lithium–zinc neutral-atom pair in isolation, in the lowest electronic state located | scalar-relativistic r2SCAN | HOMO level at 2.2 Å separation: -2.97 eV | HOMO level at 2.4 Å separation: -3.03 eV | HOMO level at 2.6 Å separation: -3.08 eV
amorphous In-Zn mixed oxide with a molar In-to-Zn ratio of 2:1, O atom (bonded to 3 In and 1 Zn; 3.34 Å from the defect) at interstitial H (charge +1; as a hydroxyl; nearest metals Zn at 2.4 Å, In at 2.7 Å, In at 2.7 Å, Zn at 2.8 Å and In at 2.9 Å) | LAK on r2SCAN geometries (remark: such values missed their lab check; a learned potential made the glass; includes a lasting rearrangement of the glass) | C_Q (e²qQ/h) of ¹⁷O: 3.43 MHz
the gas-phase silylation RhCl3 + SiH4 → Rh(SiH3)Cl2 + HCl | r2SCAN-D4//ωB97X-D3(BJ) (remark: not checked against measurements; a ground state's spin is unsure) | ΔrH(298 K): -88.6 kJ/mol
gas-phase dissociation B(tBu)Cl2⁺ → B(tBu)Cl + Cl⁺ | ωB97M-V//ωB97X-D3(BJ) (remark: not checked against measurements) | ΔE_diss(0 K): 8.66 eV
amorphous In-Ga mixed oxide with a molar In-to-Ga ratio of 2:1, O atom (bonded to 3 In and 1 Ga; to 2 In and 1 Ga without the defect; 2.54 Å from the defect) at an O vacancy holding two H (charge 0; as two H on metals; the missing O was bonded to 3 In and 1 Ga; nearest metals Ga at 1.9 Å, In at 2.2 Å, In at 2.3 Å, In at 2.5 Å and In at 3.4 Å) | r2SCAN meta-GGA (remark: such values missed their lab check; a learned potential made the glass) | C_Q (e²qQ/h) of ¹⁷O: 2.89 MHz | quadrupolar asymmetry: 0.42
AlN(10-10), with one OH on each top Al and one H on each top N, band of the O-H stretch of weakly hydrogen-bonded OH bonded to Al (6 modes per cell), 0.9 nm² cell | rev-vdW-DF2 (remark: not checked against measurements) | IR intensity per cell with the field normal to the surface: 77 km/mol
hydroxylated monoclinic ZrO2(-111), with 4.5 bridging OH per nm², surface Zr atom (bonded to 6 O, and to O of the adsorbate; 1.6 Å below the adsorbate-free surface's top heavy atom) beside intact adsorbed Mo(CO)6, coverage 0.75 per nm² | r2SCAN ΔSCF on r2SCAN+rVV10 geometries (remark: its lab check passed, but had no case like this; less sure for a transition metal in a compound) | Zr 3d5/2 binding energy shift relative to the substrate peak: -0.20 eV | initial-state term of ΔEB(Zr 3d5/2) relative to the substrate line: -0.28 eV | final-state relaxation term in BE(Zr 3d5/2) − BE(substrate Zr 3d5/2): 0.08 eV
F adsorbed on clean diamond C(100)-2×1 with unbuckled dimers, 19.8 atoms/nm², reaction F(g) → F(surface), surface area of 1.01 nm² per cell | RPBE//r2SCAN+rVV10 (remark: r2SCAN+rVV10 missed its lab check on metals; a rebuilt layer, which a real surface needn't reach; r2SCAN+rVV10's magnetism here may be an artefact; this coverage is unstable against its neighbours, or a lower structure was missed) | average ΔE of reaction over the coverage range from zero to the present coverage: -3.58 eV
clean Mo(110), reaction Mo(CO)6 → Mo(CO)5* + CO* at a full inhibitor layer of 1,3-dimethylimidazol-2-ylidene (bound by IMe → C5H7N2* + ½ H2; 2.6 per nm²), less one molecule per cell,, 1.54 nm² surface unit cell, gas-phase pressure of 10 Pa | transition-state theory on r2SCAN+rVV10 (remark: not checked against measurements; from a constrained structure, not a true saddle; with estimated vibrations) | base-10 logarithm of the reverse rate coefficient in s⁻¹ at 250 °C: 9.1 | log10 of the reaction probability at 250 °C: 0.0
silicon–hydrogen bond cleavage by the HF2⁻ ion in water for silicon modeled as a Si(SiH3)3-H cluster, 3 additional explicit water molecules, 1 M etchant, associative mechanism | ωB97M-V/SMD//B3LYP-D4 (remark: this method missed its lab check; the change with temperature is unreliable) | free energy of activation ΔG_act (80 °C, max. rise from reactants or any prior minimum): 91.3 kJ/mol | log10 of the Eyring rate constant per bond (s⁻¹) at 80 °C and 1 M etchant: -0.6
yttrium- and scandium-doped Pca2_1 HfO2 with the two dopants on 6.25% and 6.25% of the cation sites respectively and 3.12% of the O sites vacant for charge compensation, σ = 0, one Hf28Y2Sc2O62 SQS supercell, coherent polarization reversal with polar/spacer layer exchange | r2SCAN+rVV10 (remark: this method missed its lab check; real films switch at far lower fields) | theoretical intrinsic coercivity from the steepest slope of the polarization-reversal path, forward: 9.6 MV/cm | backward intrinsic coercive field (maximum-slope estimate from the switching path): 8.4 MV/cm
ZrCp(NMe2)3 adsorbed on bare Co(0001), molecular adsorption, coverage 0.68 nm⁻² | r2SCAN+rVV10 | shortest bond from adsorbate N to surface Co: 2.12 Å | largest adsorption-induced change in Zr-N bond length: 0.111 Å | largest adsorption-induced change in Zr-C bond length: 0.081 Å | largest adsorption-induced change in C-N bond length: 0.021 Å
gas-phase reaction ZrCp2Me2 + H2O → ZrCpMe2(OH) + CpH | transition-state theory on PBE0-D3(BJ) (remark: not checked against measurements; the barrier from the reactants' complex may be much higher) | log10(k′/s⁻¹), with k′ the pseudo-first-order rate constant at 100 Pa co-reactant and 200 °C: -7.5 | log10(k′/s⁻¹), with k′ the pseudo-first-order rate constant at 100 Pa co-reactant and 300 °C: -5.7 | log10(k′/s⁻¹), with k′ the pseudo-first-order rate constant at 100 Pa co-reactant and 400 °C: -4.4
gaseous TaF5(PH3) | PBE0-D3(BJ) | shortest Ta-F distance, centre to ligand: 1.845 Å | longest Ta-F bond length, centre to ligand: 1.879 Å | R(Ta-P), central atom-ligand: 2.791 Å | IAO atomic charge at the Ta centre: 2.14 e | QTAIM charge on the central Ta: 3.21 e
bilayer of a-Y2O3 on top of a-SiO2, O atom (bonded to 2 Si at 1.62 to 1.64 Å with an angle of 130°; 5.7 Å into the amorphous SiO2 from the interface) in a stack | HSE06 hybrid DFT (remark: one small model of the interface) | O IAO charge (ground state): -0.91 e
slab model of the orthorhombic Pca21 HfO2 (101) surface (free-standing, 8 cation layers), P ∥ c, F⁻(ads) on the P+ face and substitutional F_O on the P− face, 2 of each per 36 Å² cell | one-shot HSE06 on r2SCAN+rVV10 orbitals and geometries (remark: this method missed its lab check; it may have no barrier to the lower form; only metastable; the k-mesh can miss a band edge) | IP (bulk VBM, P⁺ surface): 8.14 eV | ionisation energy from the bulk band edge (polarisation's negative face): 7.68 eV
bare TiN(100), reaction Ru(EtCp)(dmpd) → Ru(EtCp)* + dmpd* (Ru(EtCp)(dmpd) = (2,4-dimethylpentadienyl)(ethylcyclopentadienyl)ruthenium) at a full inhibitor layer of bis(dimethylamino)dimethylsilane (bound by SiMe2(NMe2)2 → SiC4H12N* + C2H6N*; 1.1 per nm²), less one molecule per cell,, 1.78 nm² cell, gas at 10 Pa | transition-state theory on optB88-vdW//r2SCAN+rVV10 (remark: not checked against measurements; from a constrained structure, not a true saddle; with estimated vibrations) | base-10 logarithm of the reverse rate coefficient in s⁻¹ at 250 °C: -11.8 | log10 of the reaction probability at 250 °C: -16.9
beta-gallium oxide in C2/m, No. 12, Mn substitutional on Ga (Mn_Ga), charge 0, spin 2, on the Ga site with 6 O at a mean 2.00 Å, about C1 symmetry, nucleus: O with 3 Ga at 1.84 to 2.03 Å and 1 Mn at 2.21 Å, 2.21 Å from the atom with the most spin | r2SCAN on HSE06 geometries (remark: the sign means little, as η is near 1) | ¹⁷O NQCC: 2.95 MHz
adsorbed ZnCl on W(110) | rev-vdW-DF2 (remark: this method missed its lab check) | E_form (ref. Zn(s), HCl(g), H2(g)): -1.86 eV
α-Al2O3 in R-3c, interstitial H next to interstitial H, charge +1, spin 1/2, about C1 symmetry, nucleus: H with 1 O at 1.06 Å and 1 H at 1.14 Å, part of the defect, 1.14 Å from the atom with the most spin | HSE06 hybrid DFT (remark: this charge is never the stable one) | smallest-magnitude principal value of the ¹H hyperfine tensor: -2.00 MHz | ¹H principal hyperfine coupling constant (intermediate in magnitude): 2.51 MHz | largest-magnitude principal value of the ¹H hyperfine tensor: 141 MHz
[Cu(C2H3O2)(OH)(H2O)3] (solvent: water), square pyramidal, doublet, ligand bound by 1 carboxyl O; ligand, in any protonation state: acetate | B3LYP-D4/C-PCM with no outer waters | highest harmonic vibrational frequency: 3840 cm-1
Si(100)-(2×1) surface with every surface dimer terminated by one H per atom, etch step (*Si)2(*SiH)SiH + H2O(g) + NH3(g) → (*Si)2(*SiH)Si(OH) + H2(g) + NH3(g) (H2O replacing H, with NH3 as the proton's relay), surface area of 1.18 nm² per cell | RPBE//r2SCAN+rVV10 (remark: not checked against measurements) | E_coads of both molecules before reaction (negative if bound): 0.03 eV | E_rxn, isolated reactants to isolated products: -0.39 eV | reaction energy from the separated reactants to the adsorbed products, before desorption: -0.16 eV | energy required to desorb both product molecules into the gas phase: -0.23 eV
near-interface N dangling bond back-bonded to three Ga atoms in Al2O3/Al0.25Ga0.75N(0001), 1.0 Å into the Al0.25Ga0.75N from interface 2, the N face, (000-1), of Al0.25Ga0.75N against Al2O3, total charge 0, reaction: N• + H2 → N-H + H | LC-ωPBE (remark: one path at one site in one model; a doubtful saddle; no saddle lies above both ends; not checked against measurements) | energy of the transition state with respect to the neutral dangling bond plus free H2: 0.58 eV
ruthenium monosilicide in Pm-3m, No. 221, O interstitial defect (O_i) | r2SCAN + defect scattering theory (remark: not checked against measurements; may not be converged with the cell's size) | dilute-limit defect resistivity per at.%: 13.0 μΩ cm per at.%
monoanion [VO2(C2H4NO2)(OH)]⁻ in water solution, trigonal bipyramidal, singlet, ligand bound by 1 amine N and 1 carboxyl O; ligand, in any protonation state: glycinate | B3LYP-D4/C-PCM with 12 explicit outer waters | V–O(ligand carboxyl) bond distance (mean): 2.040 Å | average V–N(amino) bond distance: 2.138 Å | average V–O(oxo) bond length: 1.633 Å | mean V–O(hydroxo) distance: 1.875 Å | number of H-bonds donated by the solute to the outer waters: 3 | count of accepted hydrogen bonds from outer-sphere water: 8
perovskite CaTiO3 with 1 Ti replaced by Mg and 2 Ca by La in a supercell of 8 formula units, most favorable arrangement found, cell and ions relaxed, space group P1, referred to pseudo-cubic axes a ≤ b ≤ c | DFT-LDA (remark: not checked against measurements) | unit-cell edge length a: 3.794 Å | unit-cell dimension b: 3.807 Å | lattice parameter c: 3.808 Å | cell volume per formula unit: 55.00 Å³
α-gallium nitride, N vacancy (V_N), charge 0, spin 1/2, about Cs symmetry, nucleus: Ga with 3 N at 1.95 to 1.96 Å, with the most spin | HSE06 hybrid DFT | e²qQ/h for ⁶⁹Ga: 27.5 MHz | η_EFG: 0.55 | net unpaired spin inside the atomic Voronoi polyhedron: 0.158 electrons | integrated s spin density inside the atomic PAW sphere: 0.039 electrons | spin-up minus spin-down p occupation in the atom's PAW sphere: 0.049 electrons | integrated d spin density inside the atomic PAW sphere: 0.007 electrons
amorphous Ga-Zn oxide (Ga:Zn = 1:5), Ga atom (bonded to 4 O; 3.06 Å from the defect) at an O vacancy holding one H (charge -1; as H on metal; the missing O was bonded to 4 Zn; nearest metals Zn at 1.7 Å, Zn at 2.1 Å, Zn at 2.2 Å, Zn at 2.7 Å and Ga at 3.1 Å) | LAK on r2SCAN geometries (remark: such values missed their lab check; a learned potential made the glass; it may ionize in a larger cell; metals trap two of the electrons, and in HSE06 such forms are almost never as stable as charge +1) | ⁷¹Ga quadrupole coupling constant (C_Q): -18.3 MHz
e + WCl2 → Cl + WCl+ + 2e (dissociative ionization, gas phase) | B2GP-PLYP-D3(BJ)//ωB97X-D3(BJ) (remark: not checked against measurements; a ground state's spin is unsure) | thermochemical threshold at 0 K: 12.43 eV
gaseous Ru(acac)⁺, cation of: (acetylacetonato)ruthenium | ωB97M-V//ωB97X-D3(BJ) | spin multiplicity of the ground state: 3
amorphous SiO2 with 4.1 OH per nm², etch step (*O)2SiF2 + MeOH(g) → (*O)SiF2(OCH3) + *OH (MeOH breaking the Si-O back bond; once the site has reacted with 1 HF), at the Si that starts bonded to F at 1.57, F at 1.58, O at 1.59 and O at 1.61 Å, whose 1.61 Å bond breaks, 1.45 nm² cell | transition-state theory on HSE06-D3(BJ)//r2SCAN+rVV10 with a ωB97M-V cluster correction (remark: r2SCAN+rVV10 missed its lab check on barriers; a higher saddle may lie on the way; one patch of a glass that a learned potential made; one site of one small amorphous model; the surface is metastable, as it has a lower form) | log10 of the forward rate per vacant site (s⁻¹) from the gas at a reactant partial pressure of 1 Torr and 250 °C: -6.0 | log10 of the forward rate per vacant site (s⁻¹) from the gas at a reactant partial pressure of 1 Torr and 600 °C: -2.9 | log10 of the rate constant in s⁻¹ for reaction from the adsorbed state at 25 °C: -13.9 | log10 of the rate constant in s⁻¹ for reaction from the adsorbed state at 250 °C: -2.9 | log10 of the rate constant in s⁻¹ for reaction from the adsorbed state at 600 °C: 3.0
fourth transition state in the aqueous cleavage of the Si-N bond of Si(NHSiH3)F2-NHSiH3 (a cluster model of silicon nitride) by water, 3 further explicit waters, in pure water, associative path; at this point: Si-N breaks | ωB97M-V/SMD//B3LYP-D4 | Si-N Wiberg bond order (bond to the leaving group): 0.19 | partial charge on the central Si from IAO population analysis: 1.94 e | IAO partial charge of the leaving nitrogen atom: -0.98 e